DFT results

compound  case  theory  remark  mean size of the quadrupole coupling C_Q of ⁶⁷Zn (over all) [MHz]  mean size of the quadrupole coupling C_Q of ⁶⁷Zn (over the 22 bonded to 4 O) [MHz]
a-InGaZnO4 cooled at a rate of 3 × 10¹² K/s  24 Zn atoms, pristine, quenched model 4  LAK on r2SCAN geometries  such values missed their lab check; a learned potential made the glass  22.5  23.0